1. perovskite SrTiO3:Ga,Ta (1 Ga_Ti + 1 Ta_Ti per 8 f.u.), lowest arrangement found, stress-free, space group R3, pseudocubic axes a ≤ b ≤ c: DFT-PBEsol (remark: not checked against measurements; functionals disagree on whether it's polar; the cell is polar, so this may be a frozen ferroelectric's response; omits the quantum motion that keeps real SrTiO3 non-polar; includes local shifts around the defects) ionic polarization from formal charges 9.0 μC/cm²
2. single Mo adatom on the W(110) surface whose outermost layer is one-quarter Cr: RPBE (remark: not checked against measurements; the slab's magnetism may be an artefact; the added element's arrangement is assumed) hopping diffusion barrier in the easiest direction 1.203 eV
3. polar orthorhombic (Pca21) Hf0.5Zr0.5O2 with Be on 3.12% of the cation sites and compensating vacancies on 1.56% of the O sites, (111) film at 0% biaxial strain, one quasi-random Zr16Hf15BeO63 cell: r²SCAN+rVV10 mean Bader charge of Be 1.76 e, mean Bader charge of Hf 2.73 e, mean Bader charge of Zr 2.69 e, mean Bader charge of O -1.36 e
4. the aqueous cleavage of the Si-H bond of SiH(SiH3)2-H (a cluster model of silicon) by F⁻, 3 further explicit waters, etchant at 1 mol/L, associative path: r²SCAN-D4/SMD//B3LYP-D4 (remark: this method missed its lab check) Gibbs energy of the reactant complex relative to the separated reactants (25 °C) 33.9 kJ/mol, Gibbs energy of the first transition state relative to the separated reactants (Si-F forms, 25 °C) 68.2 kJ/mol, Gibbs energy of the intermediate relative to the separated reactants (adduct, 25 °C) 55.8 kJ/mol, Gibbs energy of the second transition state relative to the separated reactants (Si-H breaks and H transfer, 25 °C) 100.6 kJ/mol, Gibbs energy of the product complex relative to the separated reactants (25 °C) -5.5 kJ/mol
5. hydroxylated monoclinic HfO2(001), with 7.6 bridging OH per nm², Ta atom (in Cl4Ta; bonded to 4 Cl, and to 2 O of the surface) of the adsorbed product of the step O-H* + TaCl5 → O-TaCl4* + HCl, coverage 0.95 per nm²: PBEsol ΔSCF on r²SCAN+rVV10 geometries (remark: its lab check passed, but had no case like this; its calibration, in a metal, may not carry over; the product may have lower forms; less sure for a transition metal in a compound) core-level Ta 4f7/2 binding energy (from the vacuum level of the adsorbate-free surface, calibrated to one measured line) 31.01 eV
6. Ru(10-11) with adsorbed N2H4: optB88-vdW//rev-vdW-DF2 (remark: the same calculation in rev-vdW-DF2 missed its lab check) adsorption energy (negative if bound) -1.80 eV, formation energy (against NH3(g) and H2(g)) 0.09 eV
7. gaseous MoCl4, name: molybdenum tetrachloride: binary-encounter-Bethe (BEB) theory on Hartree-Fock orbitals with an ωB97M-V threshold (remark: not checked against measurements; Hartree-Fock's electronic state may differ from DFT's) total electron-impact ionization cross section at 70 eV 15.7 Å², total electron-impact ionization cross section at 100 eV 15.2 Å², total electron-impact ionization cross section at 200 eV 12.0 Å², total electron-impact ionization cross section at 500 eV 7.02 Å², total electron-impact ionization cross section at 1000 eV 4.24 Å²
8. amorphous InGaZnO4 of low density (4.75 g/cm³), O atom (bonded to 2 In and 1 Ga at 1.84 to 2.41 Å), defect-free, quenched sample 2: r²SCAN with semicore states (remark: such values missed their lab check; a learned potential made the glass) quadrupole coupling C_Q of ¹⁷O -4.70 MHz
9. aqueous conversion of [Ta(SO3)(OH)3(H2O)] (distorted octahedral, singlet, ligand bound by 2 O) to [Ta(SO3)(OH)3(H2O)2] (octahedral, singlet, ligand bound by 1 O), balanced by liquid water; ligand, in any protonation state: sulfite: ωB97M-V/SMD//B3LYP-D4 with no outer waters (remark: not checked against measurements) standard Gibbs energy change at 25 °C 21.8 kJ/mol
10. OH- and NH-terminated β-Si3N4(0001) (6.0 OH/nm², 6.0 NH/nm²), bis(cyclopentadienyl)dihydridomolybdenum adsorbed, in-plane cell area 1.50 nm²: transition-state theory on rev-vdW-DF2//r²SCAN+rVV10 (remark: not checked against measurements; the slab has a lower form) Arrhenius activation energy of molecular desorption (250 °C) 0.61 eV, log10 of the rate constant of molecular desorption in s⁻¹ (150 °C) 9.9, log10 of the rate constant of molecular desorption in s⁻¹ (250 °C) 11.4, log10 of the rate constant of molecular desorption in s⁻¹ (350 °C) 12.3, log10 of the rate constant of molecular desorption in s⁻¹ (450 °C) 12.9
11. CrB-type PtZr, r²SCAN geometry, a < c < b setting: DFT (r2SCAN) (remark: the lattice has imaginary phonons at 295 K in one or more functionals) product ρλ of resistivity and mean free path (constant mean free path, along a) 12.8 ×10⁻¹⁶ Ω m², product ρλ of resistivity and mean free path (constant mean free path, along b) 22.8 ×10⁻¹⁶ Ω m², product ρλ of resistivity and mean free path (constant mean free path, along c) 22.1 ×10⁻¹⁶ Ω m², product ρλ of resistivity and mean free path (constant mean free path, from the conductivity's mean over directions) 17.9 ×10⁻¹⁶ Ω m²
12. ZrSiO4 (I41/amd), Ge on Si's site: DD-RSH-CAM (remark: this charge state isn't settled) distance from the Ge atom to its nearest neighbour, O (charge +1) 1.69 Å, displacement of the Ge atom from the lattice site (charge +1) 0.21 Å, distance from the Ge atom to its nearest neighbour, O (charge 0) 1.72 Å, displacement of the Ge atom from the lattice site (charge 0) 0.00 Å, distance from the Ge atom to its nearest neighbour, O (charge -2) 1.91 Å, displacement of the Ge atom from the lattice site (charge -2) 0.45 Å